First-principles data

Calculations on NbN in Fm-3m (at 4.5 GPa) with DFT-PBE yield a density of states within about 0.2 eV of the Fermi level of 0.513 states/eV per atom.
Calculations on Pb3Ru4Si in R3 (using the Ru4Ge3Si cell parameters) with DFT (r2SCAN) yield a density of states within about 0.2 eV of the Fermi level of 0.555 states/eV per atom.
Calculations on N4Nb2TaTi in P4/mmm (under an applied pressure of 3 GPa) with DFT-PBEsol yield a density of states within about 0.2 eV of the Fermi level of 0.441 states/eV per atom.
Calculations on GdHgPtZn in F-43m with DFT-PBEsol yield a density of states within about 0.2 eV of the Fermi level of 0.570 states/eV per atom, a mean Fermi velocity of 6.896 10⁵ m/s, a spin polarisation near the Fermi level of -1.99 % and a largest spin moment on one atom of 6.975 μB.
Calculations on Al2Ge2La in P-3m1 with PBE+D3(BJ) yield a density of states within about 0.2 eV of the Fermi level of 0.350 states/eV per atom.
Calculations on CoMnO6Sr2 in P4/mmm with PBE+U yield a density of states within about 0.2 eV of the Fermi level of 0.471 states/eV per atom, a spin polarisation near the Fermi level of -47.09 % and a largest spin moment on one atom of 2.977 μB.
Calculations on AlCuLa2 in P4/mmm with revPBE+D3(BJ) yield a density of states within about 0.2 eV of the Fermi level of 0.866 states/eV per atom and a mean Fermi velocity of 3.221 10⁵ m/s.
With optB88-vdW, we obtain for SrVSb2 in I4/mmm (on the lattice of SrVBi2) a density of states within about 0.2 eV of the Fermi level of 0.642 states/eV per atom and a largest spin moment on one atom of 2.473 μB.
Calculations on TaC in P63/mmc (on the lattice of TaN) with revPBE yield a density of states within about 0.2 eV of the Fermi level of 0.617 states/eV per atom and a mean Fermi velocity of 4.550 10⁵ m/s.
With DFT-PBE, we obtain for BaH3In in Pm-3m (using the LiBaH3 cell parameters) a density of states within about 0.2 eV of the Fermi level of 0.408 states/eV per atom.
Calculations on Zr2Ta3C5 in R-3m with RPBE yield a density of states within about 0.2 eV of the Fermi level of 0.267 states/eV per atom.
Calculations on CrNiSe2 in P-3m1 (under an applied pressure of 5 GPa) with DFT-PBE yield a density of states within about 0.2 eV of the Fermi level of 0.580 states/eV per atom, a mean Fermi velocity of 3.307 10⁵ m/s, a spin polarisation near the Fermi level of 52.73 % and a largest spin moment on one atom of 2.665 μB.
Calculations on BiKSe6Ti2 in P4/mmm with DFT-PBE (remark: doubtful) yield a density of states within about 0.2 eV of the Fermi level of 0.317 states/eV per atom.
With DFT-PBEsol, we obtain for CuIn3Ni in P3m1 a density of states within about 0.2 eV of the Fermi level of 0.264 states/eV per atom.
With r2SCAN+rVV10+SOC, we obtain for WSiC2 in P63mc a density of states within about 0.2 eV of the Fermi level of 0.321 states/eV per atom.
With DFT-PBE, we obtain for δ-NW ((0001) in-plane biaxial strain of +2.4%) a density of states within about 0.2 eV of the Fermi level of 0.524 states/eV per atom, a mean Fermi velocity of 6.784 10⁵ m/s, an energy relative to the unstrained cell of 21.26 meV/atom and a mean in-plane stress, positive in tension of 13.70 GPa.
Calculations on HfZrSe2Te2 in Pm (+1% uniaxial strain along [010]) with PBE+D3(BJ) yield a density of states within about 0.2 eV of the Fermi level of 0.200 states/eV per atom, an energy relative to the unstrained cell of 0.578 meV/atom and a uniaxial stress, positive in tension of 0.796 GPa.
Calculations on BePbSTe in R3m (uniaxial strain ε = -1.2% along [11-20]) with vdW-DF-cx (remark: doubtful) yield a density of states within about 0.2 eV of the Fermi level of 0.261 states/eV per atom.
With revPBE, we obtain for perovskite-type BLaRh3 (uniaxial strain ε = +1.5% along [001]) a density of states within about 0.2 eV of the Fermi level of 0.787 states/eV per atom, an energy relative to the unstrained cell of 2.347 meV/atom and a uniaxial stress, positive in tension of 3.078 GPa.
Calculations on CsCl-type AlSc with DFT-PBEsol yield a density of states within about 0.2 eV of the Fermi level of 0.396 states/eV per atom, a mean Fermi velocity of 4.563 10⁵ m/s, a shear modulus (Hill average) of 44.40 GPa, a Young's modulus (Hill average) of 112.7 GPa, an elastic constant C11 of 98.20 GPa and an elastic constant C12 of 72.86 GPa.
With PW91, we obtain for a two-dimensional (2D) nanosheet of NbTe2 (using the VTe2 cell parameters) a density of states within about 0.2 eV of the Fermi level of 0.761 states/eV per atom.
With DFT-PBEsol, we obtain for B2 AgMg (under an applied pressure of 8 GPa) a density of states within about 0.2 eV of the Fermi level of 0.263 states/eV per atom, a mean Fermi velocity of 12.92 10⁵ m/s, a Drude plasma energy (mean over directions) of 8.748 eV and a resistivity times mean free path, ρλ (mean over directions) of 8.785 10⁻¹⁶ Ω m².
With PBE+D3(BJ), we obtain for GeTe2 in P42/nmc a density of states within about 0.2 eV of the Fermi level of 0.387 states/eV per atom.
With DFT (LDA), we obtain for PW in P-6m2 a density of states within about 0.2 eV of the Fermi level of 0.379 states/eV per atom and a mean Fermi velocity of 6.850 10⁵ m/s.
With DFT-PBEsol, we obtain for AgCo4 in C2 (+2.25% shear, axes [100] and [010]) a density of states within about 0.2 eV of the Fermi level of 1.019 states/eV per atom, a spin polarisation near the Fermi level of -68.53 %, a largest spin moment on one atom of 1.683 μB, an energy relative to the unstrained cell of 1.259 meV/atom and a shear stress of 1.500 GPa.
With DFT-PBEsol, we obtain for IrO4Rh in Cmmm (uniaxial strain ε = +0.8% along [001]) a density of states within about 0.2 eV of the Fermi level of 0.507 states/eV per atom, an energy relative to the unstrained cell of 0.984 meV/atom and a uniaxial stress, positive in tension of 3.793 GPa.
With PBE+D3(BJ), we obtain for ReSe4W in P-6m2 a density of states within about 0.2 eV of the Fermi level of 0.549 states/eV per atom, a spin polarisation near the Fermi level of 10.96 % and a largest spin moment on one atom of 0.322 μB.
Calculations on CaFeOS in Cmcm with AM05 yield a density of states within about 0.2 eV of the Fermi level of 0.660 states/eV per atom, a spin polarisation near the Fermi level of -81.86 % and a largest spin moment on one atom of 3.299 μB.
Calculations on CoTe in P63/mmc with DFT (LDA) yield a density of states within about 0.2 eV of the Fermi level of 0.817 states/eV per atom and a mean Fermi velocity of 3.902 10⁵ m/s.
Calculations on Ti2MoN3 in P-3m1 (at 4.5 GPa) with DFT (LDA) yield a density of states within about 0.2 eV of the Fermi level of 0.499 states/eV per atom.
Calculations on C2Pb3Si3 in P3m1 with MS2 yield a density of states within about 0.2 eV of the Fermi level of 0.376 states/eV per atom.
With DFT (LDA), we obtain for SbNiSe3 in C2/m (at 4.5 GPa) a density of states within about 0.2 eV of the Fermi level of 0.591 states/eV per atom.